Computed values

Compound, Symmetry, System, Theory, Remark, Result
ZnInGaO4, "R3m, rhombohedral", "Co atom occupying a Ga lattice site (Co_Ga), chemical potentials referenced to the elemental phases", DFT-HSE06, a hybrid suits this metal reservoir poorly; not checked against measurements, formation energy with Fermi level in mid gap 1.99 eV; most stable charge with Fermi level in mid gap 0.00 e; formation energy with Fermi level at valence band top (charge +1) 1.42 eV; formation energy with Fermi level at valence band top (charge 0) 1.99 eV; formation energy with Fermi level at valence band top (charge -1) 4.03 eV
diamond cubic Si, -, "Hf interstitial defect (Hf_i), ground-state configuration in each charge state", DFT-HSE06, the spin is unsure, "relaxation volume (charge +1, Fermi level at the valence band top) 14.0 Å³; relaxation volume (charge +1, Fermi level at the conduction band bottom) 11.1 Å³; slope of the formation energy with tensile biaxial strain in the (001) plane (charge +1, Fermi level at the valence band top) -108 meV/%; slope of the formation energy with tensile strain under uniaxial stress along [110] (charge +1, Fermi level at the valence band top) -50 meV/%"
β-Si3N4, "P6_3/m, hexagonal", "pair made of a N vacancy defect and a Ti atom occupying a Si lattice site (Vac_N–Ti_Si), charge 0, spin 1/2, on the N site with 3 Si at a mean 1.73 Å, about Cs symmetry, nucleus: Si with 3 N at 1.73 to 1.77 Å, 2.66 Å from the atom with the most spin", DFT-HSE06, -, net spin on the atom (in its Voronoi cell) 0.090 electrons; net s spin on the atom (in its PAW sphere) 0.013 electrons; net p spin on the atom (in its PAW sphere) 0.029 electrons; net d spin on the atom (in its PAW sphere) 0.004 electrons
clean (110) facet of Mo, -, "reaction MoCl5 → MoCl4* + Cl* at a full inhibitor layer of benzaldehyde (bound by benzaldehyde → C7H5O* + ½ H2; 2.0 per nm²), less one molecule per cell,, 1.54 nm² periodic slab, gas held at 10 Pa", transition-state theory on r²SCAN+rVV10, not checked against measurements; an upper limit; other bonds change too; with estimated vibrations, "log10 of the net rate per site in s⁻¹, ignoring competing reactions (250 °C) 4.1; log10 of the net rate per site in s⁻¹, ignoring competing reactions (400 °C) 4.1; log10 of the net rate per site in s⁻¹, ignoring competing reactions (550 °C) 4.0"
clean W(110) single-crystal surface, -, "ordered monolayer of the phosphonic acid C8H19O3P (R-PO(OH)2 → RPO3H* + ½ H2, R = octyl)", r²SCAN+rVV10 on rev-vdW-DF2 geometries, this kind of calculation missed its lab check, "packing density with the lowest energy per molecule (out of 3.54, 4.04 and 4.72) 4.72 molecules/nm²"
the aqueous oxidation of the Si-H bond of Si(OSiH3)2(SiH3)-H (a cluster model of silicon's native oxide) by H2O2, -, "3 further explicit waters, etchant at 1 mol/L, multistep oxidation", LC-ωPBE-D3(BJ)/SMD//B3LYP-D4, this method missed its lab check, "Gibbs energy of the reactant complex relative to the separated reactants (25 °C) 36.7 kJ/mol; Gibbs energy of the intermediate relative to the separated reactants (adduct, 25 °C) 80.7 kJ/mol; Gibbs energy of the second transition state relative to the separated reactants (H-O forms, Si-H breaks, O-O breaks and H transfer, 25 °C) 132.3 kJ/mol; Gibbs energy of the product complex relative to the separated reactants (25 °C) -434.4 kJ/mol"
In2O3 (amorphous), -, "O atom (of a hydroxyl; neighbours In at 2.18 Å (which has 5 O), In at 2.19 Å (5 O), In at 2.29 Å (7 O); H at 1.001 Å; 1.0 Å from the defect) at interstitial H (charge +1; as a hydroxyl; nearest metals In at 2.5 Å, In at 2.5 Å, In at 2.7 Å, In at 2.8 Å and In at 2.9 Å), 1 eV smearing, energy calibration from the experimental ZnO peak position", r²SCAN with half a core hole, not checked against measurements; a learned potential made the glass, peak cross-section of the O K-edge absorption (1st of 2 peaks) 0.85 Mb; peak cross-section of the O K-edge absorption (2nd of 2 peaks) 1.42 Mb
rutile TiO2 with 2 Ga for Ti and 1 O vacancy in 12 formula units, -, "lowest arrangement found, stress-free, space group Pmm2", r²SCAN+rVV10, not checked against measurements, mean bond length of Ti 1.947 Å; shortest bond of Ti 1.817 Å; effective coordination number of Ti 5.8; largest displacement of Ti from its ideal site 0.39 Å; mean bond length of Ga 1.909 Å; shortest bond of Ga 1.868 Å
Au2Be, "I4/mmm, tetragonal", "monocrystalline, zero surface specularity, mean over crystallographic orientations", RPBE + a Boltzmann size-effect model, not checked against measurements; its bulk resistivity comes from a calculation that missed its lab check, square-wire resistivity at 295 K (5 nm wide) 26.7 μΩ cm; square-wire resistivity at 295 K (10 nm wide) 17.8 μΩ cm; square-wire resistivity at 295 K (20 nm wide) 13.3 μΩ cm; square-wire resistivity at 295 K (50 nm wide) 10.7 μΩ cm
alpha-quartz SiO2, -, "oxygen divacancy (Vac_O–Vac_O), charge -1, spin 1/2, about C2 symmetry, nucleus: O with 2 Si at 1.62 Å, 6.03 Å from the atom with the most spin, mean of 2 alike", r²SCAN on HSE06 geometries, in a test radical the isotropic part was over 25% off the all-electron value, isotropic ¹⁷O hyperfine coupling a -4.90 MHz; axial ¹⁷O hyperfine coupling b (A∥ = a + 2b) -0.16 MHz
gas-phase reaction W(OH)6 → W(OH)5 + OH, -, -, PBE0-D3(BJ), not checked against measurements, bond dissociation enthalpy at 298 K 313.5 kJ/mol; reaction entropy at 298 K and 1 bar 171 J/(mol K)
the reaction O2* → 2 O* on Si-terminated tetragonal MoSi2(112) precovered with 12.1 O per nm², -, 1.24 nm² cell, RPBE//rev-vdW-DF2, "the surface itself rearranges; it may split as it lands; the layer has a lower arrangement that the search missed; the layer rearranges into a higher form than its reference, and a lower one may exist; may include a further rebuilding of the surface; the path may rise further; only an estimate, as no saddle converged", activation barrier from the adsorbed reactant 0.80 eV